First-principles data

| crystal | space group | case | theory | remark | result |
|---|---|---|---|---|---|
| Ge(001)-(2×1) surface terminated with hydrogen except at the reaction site | - | band of the antisymmetric Ge-H stretch of GeH3 bonded to Ge (2 modes per cell) at the reacting site before the step GeH3* → GeH* + H2(g) (at the two atoms of one dimer (Ge-GeH3 and Ge-H)), in-plane cell area of 2.6 nm² | DFT-PBEsol | not checked against measurements; rough, from few k-points | infrared intensity (per cell, summed over both in-plane directions) 290 km/mol |
| gaseous IrH(PF3)4 | - | name: hydridotetrakis(trifluorophosphine)iridium | ωB97X-D3(BJ) | - | Ir-H distance 1.632 Å; shortest Ir-P distance (center to ligand) 2.206 Å; longest Ir-P distance (center to ligand) 2.223 Å; smallest H-Ir-P angle 83 degrees; largest H-Ir-P angle 180 degrees; smallest P-Ir-P angle 97 degrees |
| bond scission in Ta(CH3O)3(NH3)* to give Ta(CH3O)2(NH3)* and CH3O* on the N-terminated ε-TaN(10-11) slab | - | - | harmonic transition-state theory on r²SCAN+rVV10//rev-vdW-DF2 | the same calculation in rev-vdW-DF2 missed its lab check on barriers | log10 of the forward rate constant in s⁻¹ (200 °C) 9.6; log10 of the forward rate constant in s⁻¹ (300 °C) 10.6; log10 of the forward rate constant in s⁻¹ (400 °C) 11.3; log10 of the backward rate constant in s⁻¹ (300 °C, per site at unit coverages) 3.7 |
| substitutional CO on the Te site in a freestanding 2H-MoTe2 monolayer | - | - | DFT-HSE06 | the defect holds the carrier little better than the perfect sheet does; such values missed their lab check | transition level above valence band (-1/-2) 1.62 eV; transition level below conduction band (-1/-2) -0.05 eV; transition level relative to the vacuum level (-1/-2) -3.60 eV |
| decomposition of surface-bound Rh(C2H5)F5 to surface-bound Rh(C2H4)F5 and hydrogen adatom on Rh(111) | - | - | harmonic transition-state theory on optB88-vdW//rev-vdW-DF2 | the same calculation in rev-vdW-DF2 missed its lab check on barriers; further bonds break past the saddle | log10 of the forward rate constant in s⁻¹ (200 °C) 3.2; log10 of the forward rate constant in s⁻¹ (300 °C) 4.8; log10 of the forward rate constant in s⁻¹ (400 °C) 6.0; log10 of the backward rate constant in s⁻¹ (300 °C, per site at unit coverages) 2.6 |
| gas-phase insertion TS for MoOCl3 + SiH2 → MoO(SiH2Cl)Cl2 | - | doublet path, step 2 of 2 | ωB97X-D3(BJ) | - | magnitude of the imaginary frequency 126 cm-1; total Hirshfeld charge on the first reactant's atoms -0.15 e; net spin population on the first reactant's atoms 0.98 |
| gas-phase dissociation SnCl4(SMe2) → SnCl4 + Me2S | - | - | ωB97M-V//ωB97X-D3(BJ) | not checked against measurements | bond dissociation energy at 0 K 0.48 eV |
| amorphous SiO2 with 4.1 OH per nm² | - | tetrakis(dimethylamido)hafnium adsorbed on a full inhibitor layer of trimethoxy(propyl)silane (bound by Si(nPr)(OMe)3 + H* → SiC5H13O2* + CH4O; 2.8 per nm²), 1.45 nm² cell | HSE06-D3(BJ)//r²SCAN+rVV10 | not checked against measurements; one patch of a glass that a learned potential made; the slab has a lower form | molecular adsorption energy (negative if bound) -0.73 eV |
| gas-phase electron-impact dissociative ionization e + Zr(SH)4 → Zr(SH)3⁺ + SH + 2e | - | - | PBE0-D3(BJ)//ωB97X-D3(BJ) | not checked against measurements | thermochemical threshold energy at 0 K 10.75 eV |
| clean TiN(100) surface | - | adsorbed product of the step MoF6 → MoF5* + F*, coverage = 0.86/nm2 | r²SCAN on r²SCAN+rVV10 geometries | the program warned about the relaxation's electronic state; may be in another magnetic state; the product may have lower forms | work function with the adsorbate 4.98 eV |
| gaseous IrCl(CO) | - | name: carbonylchloroiridium | PBE0-D3(BJ)//ωB97X-D3(BJ) | not checked against measurements | vertical ionization energy 9.69 eV; adiabatic ionization energy 9.22 eV; vertical electron affinity 3.00 eV; adiabatic electron affinity 3.15 eV; anion vertical detachment energy 3.27 eV |
| HCN* → CN* + H* on the Mo/N-terminated β-Mo2N(001) surface | - | - | RPBE//rev-vdW-DF2 | - | activation barrier from the adsorbed reactant 0.28 eV; energy of the transition state relative to the gas-phase reactant -1.23 eV |
| gas-phase reaction Ga(OMe)3 + H2O → Ga(OH)(OMe)2 + MeOH | - | - | PBE0-D3(BJ) | - | magnitude of the transition state's imaginary frequency 971 cm-1; O-H distance in the transition state (breaking bond) 1.199 Å; Ga-O distance in the transition state (breaking bond) 1.934 Å; O-H distance in the transition state (forming bond) 1.241 Å; Ga-O distance in the transition state (forming bond) 1.961 Å |
| free-standing (0001) film of 4 cation layers cut from layered hexagonal (P63/mmc) GaN | - | bare slab, Miller indices for a 3.3 × 3.3 × 4.7 Å cell | r²SCAN on r²SCAN+rVV10 geometries | not checked against measurements | surface energy (mean of both faces) 0.4 J/m2; energy relative to the bulk wurtzite (P63mc) phase 619.4 meV per cation; energy of the crystal that it was cut from relative to the bulk wurtzite (P63mc) phase 498.2 meV per cation; magnitude of the difference between its faces' vacuum levels 0.03 eV |
| Ge–O bond cleavage in GeF3-OGe(OH)3 (a cluster model of GeO2) by H2O2 in aqueous solution with the reagent's O–O bond left intact | - | 3 additional explicit water molecules, 1 M etchant, associative mechanism | ωB97M-V/SMD//B3LYP-D4 | this method missed its lab check | electronic energy of the fourth transition state relative to the separated reactants (H transfer) -91.0 kJ/mol; electronic energy of the fourth intermediate relative to the separated reactants (adduct) -106.7 kJ/mol; electronic energy of the fifth transition state relative to the separated reactants (H transfer) -92.5 kJ/mol; electronic energy of the fifth intermediate relative to the separated reactants (adduct) -83.3 kJ/mol; electronic energy of the sixth transition state relative to the separated reactants (Ge-O breaks) -67.1 kJ/mol; electronic energy of the product complex relative to the separated reactants -95.5 kJ/mol |
| HfF4(100) with one added HfF4 unit | - | reaction Hf* + 4 F* + H2(g) → HfHF3(g) + HF(g) at the added Hf atom (originally bonded to 6 F), 1.52 nm² cell | rev-vdW-DF2//r²SCAN+rVV10 | r2SCAN+rVV10 missed its lab check on which materials etch | overall reaction energy per atom removed 3.47 eV |
| Al2O3 | - | recoiling Al atom, corundum structure, bonded to 6 O, 190-atom cell at 0 K, kicked along [0.57 0.43 -1 -0.31], 3° from pointing at a bonded neighbour, on a line that passes 0.1 Å from the O atom 1.9 Å ahead, one trajectory after a recoil of 39.1 eV | r²SCAN molecular dynamics | - | potential energy over the perfect crystal's (at 3.37 fs) 6.53 eV; potential energy over the perfect crystal's (at 4.73 fs) 14.55 eV; potential energy over the perfect crystal's (at 7.75 fs) 12.55 eV; potential energy over the perfect crystal's (at 10.98 fs) 13.53 eV; potential energy over the perfect crystal's (at 15.8 fs) 21.20 eV; potential energy over the perfect crystal's (at 24.09 fs) 20.16 eV |
| cubic SrTiO3 | No. 221 | Zn substitutional on Sr | DFT-r2SCAN | - | distance from the Zn atom to its nearest neighbour, O (charge +2) 1.96 Å; displacement of the Zn atom from the lattice site (charge +2) 0.78 Å; distance from the Zn atom to its nearest neighbour, O (charge 0) 2.06 Å; displacement of the Zn atom from the lattice site (charge 0) 0.89 Å |
| freestanding (-111)-oriented monoclinic HfO2 (P21/c) thin film with a thickness of 5 cation layers | - | O → NH substitution, 2 per 44 Å² on each side | r²SCAN+rVV10 | not checked against measurements | change from the bulk in the spacing between cation layers 1 and 2 (counted from the surface, mean of both faces) -1.0 %; change from the bulk in the spacing between cation layers 2 and 3 (counted from the surface, mean of both faces) 0.4 % |
| β-Si3N4 | - | O interstitial adjacent to a C substitutional on Si, charge -1, spin 1/2, about C1 symmetry, nucleus: Si with 4 N at 1.71 to 1.75 Å, 1.71 Å from the atom with the most spin | DD-PBE0 on HSE06 geometries | this charge is never the stable one; the isotropic part lacks core polarization | isotropic ²⁹Si hyperfine coupling a 32.9 MHz; axial ²⁹Si hyperfine coupling b (A∥ = a + 2b) -0.80 MHz |
| Cl/Si(100)-(2×1) at one Cl per dimer atom | - | reaction Cl* + GeH4 → H* + GeH3Cl, 1.18 nm² supercell, gas pressure 10 Pa | transition-state theory on optB88-vdW//r²SCAN+rVV10 | r2SCAN+rVV10 missed its lab check on sticking probabilities | log10 of the net rate per site in s⁻¹, ignoring competing reactions (150 °C) -14.9; log10 of the net rate per site in s⁻¹, ignoring competing reactions (250 °C) -11.7; log10 of the net rate per site in s⁻¹, ignoring competing reactions (350 °C) -9.5; log10 of the net rate per site in s⁻¹, ignoring competing reactions (450 °C) -7.9 |
| antipolar Pbca phase of Hf0.5Zr0.5O2 with Gd substituted on 6.25% of the cation sites and 1.56% of the O sites vacant for charge compensation | - | epitaxially strained to the (111) plane of the polar phase at -1% biaxial strain, in its own lowest-energy orientation, single Hf15Zr15Gd2O63 SQS | DFT (LDA) | not checked against measurements | energy relative to the polar Pca21 film -11.3 meV per formula unit |
| surface reaction CH2OH(a) → CHOH(a) + H(a) over CoAl(110) | - | - | non-spin-polarized r²SCAN+rVV10//rev-vdW-DF2 in VASP | the same calculation in rev-vdW-DF2 missed its lab check; these minima needn't be the lowest | forward barrier from the local minimum just before the transition state 0.203 eV; reverse barrier from the local minimum just after the transition state 0.474 eV |
| Cu(111) with no preadsorbed species | - | band of the C-H stretch of CH bonded to two C (4 modes per cell) at the reacting site after the step aniline → NHPh* + H* (aniline dissociates at a bond to H), in-plane cell area of 0.9 nm² | DFT-PBEsol | such values missed their lab check in r2SCAN+rVV10; the product may have lower forms | harmonic wavenumber (intensity-weighted mean) 3099 cm-1 |